First-principles data

With DFT-r2SCAN, we obtain for an O atom (neighbours Ga at 1.81 Å (which has 5 O), Zn at 1.92 Å (4 O), Zn at 1.93 Å (4 O); 3.36 Å from the defect) at an O vacancy (charge 0; the missing O was bonded to 2 In and 1 Ga; nearest metals Ga at 1.2 Å, In at 1.8 Å, In at 2.6 Å, Ga at 3.3 Å and Zn at 3.6 Å) in amorphous InGaZnO4 of low density (5.53 g/cm³) (remark: such values missed their lab check; a learned potential made the glass; the sign means little, as η is near 1) a ¹⁷O C_Q of 3.57 MHz and a quadrupolar asymmetry parameter ηQ of 0.97.